According to GGA-PBEsol, the neutral Pd_{Al} defect in Zr3PdNiCuAl3 (P-6, No. 174) (27-atom supercell) has a D(E) averaged from about 0.4 eV below to about 0.4 eV above E_F of 0.715 states/eV per atom. At the HSE12s level, the (11-20) facet of RbNbCl6 (R-3m, No. 166) (4.8 Å thick film) shows an electron affinity (EA) of 4.84 eV. At the GGA-PBEsol level, the (010) facet of Cr5MnRh6 (Cmmm, No. 65) (5.6 Å thick film) (remark: not the ground state; doubtful) shows a D(E) averaged from about 0.2 eV below to about 0.2 eV above E_F of 1.507 states/eV per atom, a near-E_F spin polarization of 21.83 % and a maximum local spin moment of 3.153 μ_B. According to GGA-PBEsol, the Cd_{Cu} defect in Pt7Cu (Fm-3m, No. 225) (site fraction 1/4) has a D(E) averaged from about 0.4 eV below to about 0.4 eV above E_F of 1.104 states/eV per atom.